Calculated properties

compound	system	method	remark	result
Gd–Sc co-doped polar o-phase Hf₀.₅Zr₀.₅O₂ (Pca2_1) with Gd on 3.12% and Sc on 3.12% of cation sites, compensated by vacancies on 1.56% of O sites	stress-free, one quasi-random Hf15Zr15GdScO63 cell	r²SCAN	not checked against measurements	unit-cell dimension a 5.267 angstrom; b 5.059 angstrom; c-axis lattice parameter 5.098 angstrom
wurtzite GaN with Ca on 4.17% of the cation sites and Ta on 2.08% of the cation sites	stress-free, one quasi-random Ga45Ca2TaN48 cell	r²SCAN	not checked against measurements	unit-cell dimension a 3.215 angstrom; c-axis lattice parameter 5.214 angstrom